First-principles data

When BeLa2As2Te [P-6m2] is calculated with PW91, the formation energy is -0.88 eV per atom.
When orthorhombic SnLiNO [Pca21, No. 29] is calculated with MACE-MPA-0 (machine-learned potential), the bulk modulus is 63 GPa.